First-principles data

| compound | method | total energy change from the initial state [eV] |
|---|---|---|
| Si: the Si(001) surface with 1 Al and 3 N added, structure d2ca65 | r2SCAN | -1.07 |